At the B2GP-PLYP-D3(BJ)//ωB97X-D3(BJ) level, the gas-phase dissociative ionization e⁻ + PHCl2 → PHCl + Cl⁺ + 2 e⁻ (remark: not checked against measurements) shows a thermodynamic threshold (T = 0 K) of 16.12 eV.
At the r2SCAN ΔSCF on r2SCAN+rVV10 geometries level, a surface N atom (bonded to 3 Si, and to Hf of the adsorbate; 1.2 Å below the adsorbate-free surface's top heavy atom) beside the adsorbed product of the step N-H* + N-Hf(NMe2)3* → (N)2Hf(NMe2)2* + HNMe2 (earlier: Hf(NMe2)4 binds at N-H and loses NMe2 as HNMe2) on NH2/NH-terminated β-Si3N4(0001) with 6.0 NH2 nm⁻² and 6.0 NH nm⁻² (adsorbed at a surface density of 0.67 × 10¹⁴ per cm²) (remark: its lab check passed, but had no case like this; the product may have lower forms) shows a N 1s BE (vs. E_vac of the adsorbate-free surface, one-point calibration to experiment) of 400.72 eV, a binding energy offset of the nitrogen 1s photoemission peak from the substrate's own peak of 0.30 eV, an initial-state component of the N 1s binding energy shift with respect to the substrate line of 0.29 eV and a core-hole screening contribution to the N 1s BE shift relative to the substrate signal of 0.01 eV.
According to r2SCAN, an O atom (bonded to 2 In, 1 Ga and 1 Zn; 3.70 Å from the defect) at an O vacancy holding one H (charge -1; as H on metal; the missing O was bonded to 1 In, 1 Ga and 1 Zn; nearest metals Zn at 1.6 Å, Ga at 2.0 Å, In at 2.5 Å, Ga at 3.2 Å and Zn at 3.7 Å) in amorphous InGaZnO4 with a low mass density of 4.75 g cm⁻³ (remark: not checked against measurements; a learned potential made the glass; metals trap two of the electrons, and in HSE06 such forms are almost never as stable as charge +1; without the cell's charged background, about 0.2 eV higher per unit of positive charge; with the core hole its sign may differ) has an O 1s binding energy shift in the initial-state approximation, relative to the O mean in the pristine film of -0.15 eV and an initial-state O 1s core-level binding energy shift relative to the same atom in the defect-free structure of -0.43 eV.
At the rev-vdW-DF2 level, the elementary step acac* + CH3OH* -> Hacac* + CH3O* on the Mo(110) surface (Hacac: acetylacetone (enol), acac: acetylacetonate) (remark: this method missed its lab check; a lower minimum lies just before the saddle) shows a transition-state energy relative to the separately adsorbed reactants of 0.16 eV.
At the rev-vdW-DF2 level, Al(CH3)3 adsorbed on Ni(111) (remark: some starts fell apart, so it may be short-lived) shows a closest Al(ads)–Ni(surf) contact of 2.37 Å, a closest C(ads)–Ni(surf) contact of 2.07 Å and a r_max(Al–C), adsorbate-internal bonds of 2.23 Å.
At the DD-RSH-CAM level, a substitutional Si impurity at the Hf site (Si_Hf) in HfO4Zr (space group P-1, No. 2) (alloy with an ordered atomic arrangement) (remark: a further charge may be stable) shows a lowest thermodynamically stable charge state of -2 e.
According to r2SCAN+rVV10//rev-vdW-DF2, C2 on O-precovered Ru(0001) (7.9 O/nm²) (supercell area of 1.02 nm²) (remark: the same calculation in rev-vdW-DF2 missed its lab check on clean surfaces; the layer rearranges into a higher form than its reference, and a lower one may exist) has an E_form using CH4 gas and H2 gas as references of 4.52 eV and a coverage-induced change in adsorption energy from the clean surface (positive if weaker) of 1.38 eV.
According to a collision-limit estimate on PBE0-D3(BJ), the gas-phase reaction Ge(OMe)4 → Ge(OMe)3 + OMe (remark: not checked against measurements) has a log10 of an upper bound on the high-pressure rate constant in s⁻¹ at 200 °C of -19.3, a log10 of an upper bound on the high-pressure rate constant in s⁻¹ at 300 °C of -12.5 and a log10 of an upper bound on the high-pressure rate constant in s⁻¹ at 400 °C of -7.8.
According to r2SCAN on r2SCAN+rVV10 geometries, a surface O atom (bonded to H and Hf, and to Hf of the adsorbate; donating an H bond to I; 0.1 Å above the adsorbate-free surface's top heavy atom) beside the adsorbed product of the step O-H* + HfI4 → O-HfI3* + HI on surface-hydroxylated m-HfO2(-111) (2.3 OH_t and 2.3 OH_br per nm²) (adsorbed at a surface density of 0.76 × 10¹⁴ per cm²) (remark: the product may have lower forms) has a ground-state QTAIM charge of O of -1.29 e and a final-state partial charge on O from Bader analysis, including the charge of the core hole of -0.91 e.
At the RPBE//r2SCAN+rVV10 level, the reaction HF(g) → HF(surface, split or whole) on 4H-SiC(0001), with one H on each top Si atom, after adsorbing 1.0 HF per nm² (0.98 nm² supercell) (remark: r2SCAN+rVV10 missed its lab check on metals; a rebuilt layer, which a real surface needn't reach; on the hexagonally stacked one of this polytype's two terraces) shows an average ΔE of reaction over the coverage range from zero to the present coverage of 0.29 eV.
At the r2SCAN level, an In atom (with a share of the trapped electrons; neighbours O at 2.12, 2.16, 2.18 and 2.46 Å; nearest metal Ga at 2.67 Å; 1.44 Å from the defect) at an O vacancy (charge 0; the missing O was bonded to 1 In, 2 Ga and 1 Zn; nearest metals In at 1.4 Å, Ga at 1.8 Å, Zn at 2.5 Å, Ga at 2.5 Å and Ga at 3.5 Å) in amorphous multicomponent oxide with In, Ga and Zn cations in a mole ratio of 1:2:1 (remark: a learned potential made the glass) shows a number of s electrons gained within the atom's sphere on introducing the defect of 0.14.
According to PBE0-D3(BJ)//ωB97X-D3(BJ), ion-pair production in the gas phase (e + Pd(O2CH)2 → Pd(O2CH)⁺ + O2CH⁻ + e) (remark: not checked against measurements) has a thermodynamic threshold (T = 0 K) of 8.96 eV.
At the HSE06 level, Ta at a substitutional site (Ta_Si) in diamond cubic Si (charge 0, spin 1/2, about D2d symmetry, nucleus: Si with 4 Si at 2.36 Å, 8.04 Å from the atom with the most spin, mean of 8 alike) (remark: the isotropic part lacks core polarization) shows an isotropic ²⁹Si hyperfine parameter A_iso of -1.26 MHz and an anisotropic HF interaction constant b for ²⁹Si (defined by A∥ = a + 2b) of -0.05 MHz.
At the HSE06-D3//r2SCAN+rVV10 level, HfCp2Cl2 adsorbed on amorphous SiO2 with 4.1 F per nm² (molecular adsorption, coverage 0.69 nm⁻²) (remark: not checked against measurements; one small patch, and a learned potential made the glass; the surface is metastable, as it has a lower form) shows an Ead (negative values indicate attraction to the surface) of -0.91 eV.
According to PBEsol on rescaled r2SCAN geometries, a free-standing 0.81 nm diameter [110] nanowire of NiSi2 (space group Fm-3m) (15 atoms per repeat, as Ni5Si10, 300 K, current along the wire) (remark: not checked against measurements; run without spin, though it may be magnetic) has a G_ball (ΔEF = -0.2 eV) of 3.00 G₀, a G_ball (ΔEF = -0.1 eV) of 3.02 G₀, a G_ball (ΔEF = +0.1 eV) of 5.45 G₀ and a G_ball (ΔEF = +0.2 eV) of 4.97 G₀.
At the optB88-vdW//r2SCAN+rVV10 level, the reaction N-H* + MoOF4 → N-MoF4(OH)* on AlN(0001) with 3/4 ML NH2 and 1/4 ML NH3 on the top-layer Al atoms (surface cell area 1.00 nm²) (remark: r2SCAN+rVV10 missed its lab check on barriers; a lower path may exist; other bonds change too; the polar slab has an unscreened field) shows an energy of the transition state with respect to the separated reactants of -0.24 eV.
At the r2SCAN-D4//ωB97X-D3(BJ) level, the gas-phase dissociative electron attachment e⁻ + Rh(MeCp)(C2H4)2 → Rh(C2H4)2⁻ + MeCp (remark: not checked against measurements) shows a thermodynamic threshold (T = 0 K) of 2.24 eV.
According to ωB97M-V//ωB97X-D3(BJ), the reaction CH2Br⁺(g) → CH2(g) + Br⁺(g) (remark: not checked against measurements) has a dissociation energy at 0 K of 6.50 eV.
According to PBEsol, vacancy-mediated Pt diffusion on the Nb sublattice in Nb (space group Im-3m, No. 229) (path: the lowest for long-range travel) (remark: an unconfirmed saddle; this method missed its lab check) has a lowest principal value of the elastic dipole difference, saddle point minus orientation-averaged ground state (positive = expansive) of -2.6 eV, a second-largest eigenvalue of the migration dipole tensor P_sad − ⟨Pgs⟩, ground state averaged over its orientations, positive sign for dilation of 2.8 eV and a highest principal value of the activation elastic dipole tensor (saddle point minus orientation-averaged ground state, positive for expansion) of 2.8 eV.
At the ωB97X-D3(BJ) level, the gas-phase reaction Hf(CH3O)3Cp + HOSiH2OSiH2OH → Hf(OSiH2OSiH2OH)(CH3O)3 + CpH (second reactant: a molecular model of a pair of neighbouring silanols; surface modeled: silica) shows a H-C distance (new bond, second product) of 1.11 Å and a Mayer bond order (MBO) of the newly formed H–C bond in the second product of 0.92.
According to transition-state theory with Eckart tunneling on PW6B95-D3(BJ)//ωB97X-D3(BJ), the gas-phase conversion of Ga(CH3)3 to Ga(SiHCl2)(CH3)2 via silylation by SiH2Cl2 with release of CH4 (remark: not checked against measurements) has a log10 k_HPL at 100 °C (k in cm³/molecule/s) of -32.4, a log10 k_HPL at 200 °C (k in cm³/molecule/s) of -28.7, a log10 k_HPL at 300 °C (k in cm³/molecule/s) of -26.2 and a log10 k_HPL at 400 °C (k in cm³/molecule/s) of -24.4.
According to G₀W₀@r2SCAN + r2SCAN relaxation energies, a substitutional Mo impurity at the Al site (Mo_Al) in CuAu-ordered AlAs2Ga (space group P-4m2, No. 115) (alloy with an ordered atomic arrangement) (remark: less sure for a partly filled d or f shell; not converged with the cell's size; not checked against measurements) has an E(-/0) - E_VBM of 1.68 eV.
According to r2SCAN-D4//ωB97X-D3(BJ), the gas-phase dissociation MeSO3H → CH3SO3 + H (parent molecule: methanesulfonic acid) (remark: not checked against measurements) has a bond dissociation energy D_0 of 4.18 eV.
According to transition-state theory on rev-vdW-DF2, an isolated Cu adatom on clean β-Mo2N(001) (remark: the same calculation in r2SCAN+rVV10 missed its lab check on barriers) has a jump rate per path along the easiest diffusion direction at 25 °C of 0.00012 s⁻¹, a jump rate per path along the easiest diffusion direction at 100 °C of 0.31 s⁻¹, a jump rate per path along the easiest diffusion direction at 250 °C of 2400 s⁻¹ and a jump rate per path along the easiest diffusion direction at 400 °C of 340000 s⁻¹.
At the detailed balance with unit sticking on r2SCAN+rVV10//rev-vdW-DF2 level, cyclic C(CHCH3)CHCHCHCH adsorbed on the Ir(111) surface (remark: the same calculation in rev-vdW-DF2 missed its lab check on binding energies) shows a log10 of the rate constant for desorption in s⁻¹ at 200 °C of -25.1, a log10 of the rate constant for desorption in s⁻¹ at 300 °C of -17.3 and a log10 of the rate constant for desorption in s⁻¹ at 400 °C of -11.8.
According to r2SCAN-D4//ωB97X-D3(BJ), the gas-phase dipolar dissociation e⁻ + Co(SiH3)(CO)3 → Co(SiH3)(CO)2⁻ + CO⁺ + e⁻ (remark: not checked against measurements; the double hybrid and the other functionals disagree) has a thermodynamic threshold (T = 0 K) of 13.83 eV.
According to PBEsol ΔSCF on r2SCAN+rVV10 geometries, a C atom (bonded to H, C and N, and to Ru of the surface; one of 2 alike) of intact adsorbed pyrrole on clean (110)-oriented RuAl surface (adsorbed at a surface density of 1.00 × 10¹⁴ per cm²) (remark: its lab check passed, but had no case like this) has a C 1s core-electron binding energy (CEBE) from EF on a scale anchored to one measured line of 285.04 eV.
According to r2SCAN, the Σ75 (7-51)[11-2] symmetric tilt grain boundary in rock-salt HfN has a nearest-neighbor Hf-Hf distance of 3.04 Å, a shortest Hf-N distance of 2.04 Å and a nearest-neighbor N-N distance of 2.81 Å.
According to r2SCAN, a Ga atom (neighbours O at 1.85, 1.86, 1.90 and 1.92 Å; H at 2.06 Å; nearest metal Ga at 3.00 Å; 2.06 Å from the defect) at an O vacancy holding two H (charge +1; as two H on metals; the missing O was bonded to 1 In and 3 Ga; nearest metals Ga at 2.1 Å, Ga at 2.3 Å, In at 2.3 Å, Ga at 2.9 Å and In at 3.6 Å) in amorphous In-Ga oxide (In:Ga = 1:5) (remark: a learned potential made the glass; the structure isn't a minimum in HSE06; this method's Ga and In couplings were 30 to 70% too small in two measured radicals; the isotropic part lacks core polarization; this form is never the stable one in HSE06) has a ⁶⁹Ga Fermi-contact hyperfine constant of -133 MHz, a ⁶⁹Ga principal hyperfine coupling (smallest in magnitude) of -114 MHz, a ⁶⁹Ga hyperfine principal value (intermediate in magnitude) of -139 MHz and a principal ⁶⁹Ga HFCC (largest in magnitude) of -145 MHz.
At the r2SCAN level, zinc on an indium site at an I2-type (0001) stacking fault in InN (space group P63mc, No. 186) (q = -1) (remark: not checked against measurements) shows a dopant segregation energy at the site closest to the fault plane, taken from the side of the polar fault with the lower dopant energy, negative values meaning segregation is favored of 0.086 eV and a dopant segregation energy at the most favorable site near the fault, taken from the side of the polar fault with the lower dopant energy, negative values meaning segregation is favored of -0.002 eV.
According to PBEsol, vacancy-mediated In diffusion on the Ti sublattice in δ-NTi (path: the lowest for long-range travel) (remark: a rival form or path lies close; not checked against measurements) has a lowest principal value of the elastic dipole difference, saddle point minus orientation-averaged ground state (positive = expansive) of 4.5 eV, a second-largest eigenvalue of the migration dipole tensor P_sad − ⟨Pgs⟩, ground state averaged over its orientations, positive sign for dilation of 4.8 eV and a highest principal value of the activation elastic dipole tensor (saddle point minus orientation-averaged ground state, positive for expansion) of 27.1 eV.
At the ωB97M(2)//PBE0-D3(BJ) level, the gas-phase reaction [Mo(NH2)4]2 → 2 Mo(NH2)4 (remark: not checked against measurements; the functionals disagree widely) shows a ΔH_diss at 298 K of 273.0 kJ mol⁻¹.